At the DFT-HSE06 level, the (Zn_Si + V_Si) complex in diamond cubic Si (charge -1, spin 1/2, about Cs symmetry, nucleus: Si with 4 Si at 2.35 to 2.36 Å, 3.98 Å from the atom with the most spin, mean of 2 alike) (remark: the isotropic part lacks core polarization) shows an eigenvalue of A(²⁹Si) closest to zero of -9.60 MHz, an intermediate-magnitude principal value of the ²⁹Si hyperfine tensor of -9.91 MHz and a largest-magnitude principal component of A(²⁹Si) of -18.4 MHz.

At the r2SCAN with semicore states level, an O atom (bonded to 2 Ga and 1 Zn at 1.83 to 1.97 Å) in amorphous InGaZnO4 (cooled at 270 K/ps) (defect-free, quenched sample 4) (remark: such values missed their lab check; a learned potential made the glass) shows a ¹⁷O quadrupolar coupling constant C_Q of 5.98 MHz.

According to r2SCAN+rVV10, the band of the Mo-O stretch of O bonded to Al and Mo (one mode per cell) at the reacting site before the step O-H* + O-MoF5* → (O)2MoF4* + HF (earlier: MoF6 binds at O-H and loses F as HF) on (0001)-oriented α-Al2O3 with a hydroxylated surface (15.3 bridging OH sites/nm²) (1.4 nm² surface cell) (remark: not checked against measurements) has an infrared intensity per cell for polarization perpendicular to the surface of 160 km/mol.

At the HSE06 on r2SCAN geometries level, 90° Shockley partials in InAs [F-43m] (Burgers vector 1/6⟨112⟩, line along ⟨110⟩, glide plane (111), core structure: glide set, with the single-period reconstruction, dipole array with cores 21 Å apart) (remark: the same calculation in r2SCAN missed its lab check; a filled level lies in the conduction band, which a lone core would probably empty; an electronic state is unsure) shows an E_core − E_core(lowest structure in r2SCAN), As/In core average of 0.029 eV/Å.

At the RPBE//rev-vdW-DF2 level, the elementary step WCl5* + Zn* → WCl4* + ZnCl* on W(110) (remark: this method puts whole depositions too far uphill) shows a ΔE of reaction with adsorbates at infinite separation of -0.31 eV.

According to RPBE + Boltzmann transport, InCu4Mg [F-43m] (remark: the same calculation in r2SCAN missed its lab check) has a phonon contribution to the electrical resistivity at 295 K of 9.87 micro-ohm cm, a phonon contribution to the electrical resistivity at 373 K of 12.6 micro-ohm cm and a phonon contribution to the electrical resistivity at 673 K of 22.8 micro-ohm cm.

According to harmonic transition-state theory on optB88-vdW//rev-vdW-DF2, the dissociation of adsorbed CH3CH2CH2CH2 into adsorbed CH3CH2CHCH2 and H on Ir(211) (remark: the same calculation in rev-vdW-DF2 missed its lab check on barriers) has a log10 of the rate constant of the forward reaction in s⁻¹ at 200 °C of 10.9, a log10 of the rate constant of the forward reaction in s⁻¹ at 300 °C of 11.3, a log10 of the rate constant of the forward reaction in s⁻¹ at 400 °C of 11.5 and a log10 kb (s⁻¹ per site, unit coverages) at 300 °C of 3.8.

At the LAK on r2SCAN geometries level, an In atom (bonded to 6 O at 2.14 to 2.32 Å) in non-crystalline In–Ga–Zn oxide with [In]:[Ga]:[Zn] = 4:2:3 (sample 1, generated by quenching, no defect introduced) (remark: such values missed their lab check, which had only other elements; a learned potential made the glass) shows a QCC C_Q for In-115 of 182 MHz.

At the transition-state theory on rev-vdW-DF2 with r2SCAN+rVV10's prefactor level, a single W adatom on bare MgO(100) (remark: the same calculation in r2SCAN+rVV10 missed its lab check on barriers; assumes that the spin changes freely along the path) shows an adatom hop rate per path along the easy diffusion direction at 25 °C of 1.6e-06 s⁻¹, an adatom hop rate per path along the easy diffusion direction at 100 °C of 0.0083 s⁻¹, an adatom hop rate per path along the easy diffusion direction at 250 °C of 140 s⁻¹ and an adatom hop rate per path along the easy diffusion direction at 400 °C of 30000 s⁻¹.

At the transition-state theory on optB88-vdW//r2SCAN+rVV10 level, the reaction RuO4 → RuO4* (between the inhibitors) at a full inhibitor layer of butanoic acid (bound by nPrCOOH → C4H7O2* + ½ H2; 6.1 per nm²), less one molecule per cell, on bare copper(111) (supercell area 1.48 nm², p_gas = 10 Pa) (remark: not checked against measurements; from a constrained structure, not a true saddle; the adsorbed precursor is ionized, so this holds only at about one per cell; the inhibitors move aside, over an unknown barrier; the top may be a constrained point on the way into the layer; with estimated vibrations) shows a log10 of the site-normalized net reaction rate in s⁻¹ at 150 °C, with competing channels neglected of 4.3, a log10 of the site-normalized net reaction rate in s⁻¹ at 250 °C, with competing channels neglected of 4.2 and a log10 of the site-normalized net reaction rate in s⁻¹ at 350 °C, with competing channels neglected of 4.0.

At the ωB97M-V/SMD//B3LYP-D4 level, HF-assisted B–F bond hydrolysis in aqueous [B(OH)F2-F]⁻ (extra explicit H2O: 3, etchant: 1 mol/L, mechanism: dissociative) (remark: this method missed its lab check; rough, as its top isn't a saddle) shows an electronic part (gas phase) of the Gibbs activation barrier at 25 °C of -60.8 kJ/mol, a continuum solvation contribution to the Gibbs energy of activation at 25 °C of 94.3 kJ/mol, a ΔZPVE term in ΔG‡ (25 °C) of 3.2 kJ/mol, a thermal enthalpy part of the Gibbs energy barrier at 25 °C of 2.3 kJ/mol and a contribution of the entropy of activation to ΔG‡ at 25 °C (−TΔS‡) of 45.0 kJ/mol.

At the RPBE ΔSCF on r2SCAN+rVV10 geometries level, a surface Rh atom (bonded to 9 Rh, and to 2 C of the adsorbate; 0.1 Å above the adsorbate-free surface's top heavy atom) beside intact adsorbed C2H2 on clean (111) surface of rhodium (at a coverage of 1.01/nm²) shows an EB(Rh 3d5/2) (EF = 0, calibrated to one experimental line) of 307.19 eV and a Rh 3d5/2 CLS relative to the substrate component of -0.03 eV.

According to DFT-HSE06, Pb_Hf in monoclinic HfO2 [P21/c] (spin-polarized, total moment 1 μB at charge state +1 and 0 μB at charge state 0) (remark: such values missed their lab check) has an effective phonon frequency ħΩ for charge state +1 in the +1/0 configuration coordinate diagram of 25 meV, a relaxation energy in charge state 0, from the equilibrium geometry of charge state +1 of 1.22 eV, a Huang–Rhys factor for lattice relaxation after the charge-state change +1 → 0, evaluated in charge state 0 of 36, an effective phonon frequency ħΩ for charge state 0 in the +1/0 configuration coordinate diagram of 29 meV and a full width at half maximum of the emission band at 0 K for electron capture at charge +1 of 0.54 eV.

According to harmonic transition-state theory on r2SCAN+rVV10//rev-vdW-DF2, the reaction N(CH3)2* + N2H4* → HN(CH3)2* + NH2NH* on Mo/N-terminated β-Mo2N(001) (remark: the same calculation in rev-vdW-DF2 missed its lab check on barriers) has a log10 kb (s⁻¹ per site, unit coverages) at 300 °C of 8.0.

According to PBE0-D3(BJ), gaseous InMe3(NH3) has an electric dipole moment of 4.11 D, an ε_HOMO of -6.45 eV, a calculated E_gap (HOMO-LUMO) of 5.65 eV, a zero-point vibrational energy of 375.6 kJ/mol, a standard-state entropy at 298 K of 443 J/(mol K) and a strongest infrared absorption peak, harmonic wavenumber of 1138 cm⁻¹.

At the transition-state theory on r2SCAN+rVV10 level, MoO2Cl2 adsorbed on a full inhibitor layer of CF3COOH (bound by CF3COOH → C2OF3* + O* + ½ H2; 3.9 per nm²) on bare Mo(110) (1.54 nm² cell) (remark: not checked against measurements; with estimated vibrations) shows an Arrhenius desorption activation energy of the intact molecule at 400 °C of 1.82 eV, a log10 of the pre-exponential for desorption of the adsorbed molecule without reaction, in s⁻¹, at 400 °C of 18.2, a log10[k_des,mol (s⁻¹)] at 250 °C of 0.6, a log10[k_des,mol (s⁻¹)] at 400 °C of 4.5 and a log10[k_des,mol (s⁻¹)] at 550 °C of 7.0.